Calculations on the (110) face of tetragonal moly disilicide with RPBE (remark: on (110), next to Mo and Si, at a higher saddle than the lowest, with the bond at 1.94 Å) yield an ETS for N2 dissociation in RPBE of 1.081 eV.
Calculations on the (01-18) face of rhombohedral Ti4C3P (R-3m) with RPBE (remark: on (01−18), next to C and Ti, at a higher saddle than the lowest, with the bond at 1.30 Å) yield an ETS for N2 dissociation in RPBE of 2.427 eV.